r2SCAN+U gives Sr4FeIrO8 (Cmmm) a Bader partial charge averaged over Sr sites of 1.60 e, a Bader partial charge averaged over Fe sites of 1.90 e, a Bader partial charge averaged over Ir sites of 1.98 e and a Bader partial charge averaged over O sites of -1.29 e.